First-principles data

Compound; Space group; Theory; Result
ThNiAl₄Si₂; P4/mmm; r2SCAN meta-GGA; "6d orbital population per Th atom (occupied states) 2.8; occupied Th 6d band center relative to the Fermi level -3.41 eV; 5f orbital population per Th atom (occupied states) 0.7; occupied Th 5f band center relative to the Fermi level -1.60 eV; 3d orbital population per Ni atom (occupied states) 8.9; occupied Ni 3d band center relative to the Fermi level -3.00 eV"
SrRhGa₃; I4mm; r2SCAN meta-GGA; "4d orbital population per Rh atom (occupied states) 8.5; occupied Rh 4d band center relative to the Fermi level -2.35 eV; 4s orbital population per Ga atom (occupied states) 1.2; occupied Ga 4s band center relative to the Fermi level -6.23 eV; 4p orbital population per Ga atom (occupied states) 2.2; occupied Ga 4p band center relative to the Fermi level -2.88 eV"
Sc6ZnP2Se3; C2/m; r2SCAN meta-GGA; "4p orbital population per Se atom (occupied states) 4.8; occupied Se 4p band center relative to the Fermi level -4.59 eV"
AlAsSe4; C2/c; r2SCAN+rVV10; "3p orbital population per Al atom (occupied states) 1.6; 4s orbital population per As atom (occupied states) 1.5; occupied As 4s band center relative to the valence band maximum -12.09 eV; 4p orbital population per As atom (occupied states) 2.8; 4p orbital population per Se atom (occupied states) 4.4; occupied Se 4p band center relative to the valence band maximum -2.09 eV"
AcGaZrO₅; C2/c; r2SCAN meta-GGA; "5f orbital population per Ac atom (occupied states) 0.4; occupied Ac 5f band center relative to the valence band maximum -1.62 eV; 4d orbital population per Zr atom (occupied states) 1.7; occupied Zr 4d band center relative to the valence band maximum -2.55 eV; 2p orbital population per O atom (occupied states) 4.9; occupied O 2p band center relative to the valence band maximum -1.60 eV"
Pr₅NiPb₃; P6₃/mcm; r2SCAN meta-GGA; "5d orbital population per Pr atom (occupied states) 2.1; occupied Pr 5d band center relative to the Fermi level -1.68 eV; 3d orbital population per Ni atom (occupied states) 8.9; occupied Ni 3d band center relative to the Fermi level -1.85 eV; 6s orbital population per Pb atom (occupied states) 1.5; occupied Pb 6s band center relative to the Fermi level -8.46 eV"
C₁₂H₁₆Cl₄CuN₂; C2/c; r2SCAN+rVV10; "2p orbital population per N atom (occupied states) 3.5; occupied N 2p band center relative to the valence band maximum -7.22 eV; 1s orbital population per H atom (occupied states) 0.6; occupied H 1s band center relative to the valence band maximum -5.82 eV; 3d orbital population per Cu atom (occupied states) 9.3; occupied Cu 3d band center relative to the valence band maximum -1.87 eV"
ScHfZr2O; P4/mmm; r2SCAN meta-GGA; "2p orbital population per O atom (occupied states) 4.9; occupied O 2p band center relative to the Fermi level -6.59 eV"
Ba₄CuGa₄; P4₂/nmc; r2SCAN meta-GGA; "5p orbital population per Ba atom (occupied states) 5.9; occupied Ba 5p band center relative to the Fermi level -14.27 eV; 3d orbital population per Cu atom (occupied states) 9.8; occupied Cu 3d band center relative to the Fermi level -3.39 eV; 4s orbital population per Ga atom (occupied states) 1.4; occupied Ga 4s band center relative to the Fermi level -5.70 eV"
Ag₃Po₂Cl₂; C2/m; r2SCAN+rVV10; "4d orbital population per Ag atom (occupied states) 9.8; occupied Ag 4d band center relative to the Fermi level -3.80 eV; 6p orbital population per Po atom (occupied states) 4.2; occupied Po 6p band center relative to the Fermi level -2.63 eV; 3p orbital population per Cl atom (occupied states) 5.6; occupied Cl 3p band center relative to the Fermi level -4.04 eV"
Pd₂Ag₅; C2/m; r2SCAN meta-GGA; "4d orbital population per Pd atom (occupied states) 9.6; occupied Pd 4d band center relative to the Fermi level -2.14 eV; 4d orbital population per Ag atom (occupied states) 9.9; occupied Ag 4d band center relative to the Fermi level -4.59 eV"
Ti6GeTe2; P-62m; r2SCAN meta-GGA; "3d orbital population per Ti atom (occupied states) 3.1; occupied Ti 3d band center relative to the Fermi level -1.58 eV; 4s orbital population per Ge atom (occupied states) 1.3; occupied Ge 4s band center relative to the Fermi level -9.55 eV; 4p orbital population per Ge atom (occupied states) 3.3; occupied Ge 4p band center relative to the Fermi level -3.33 eV"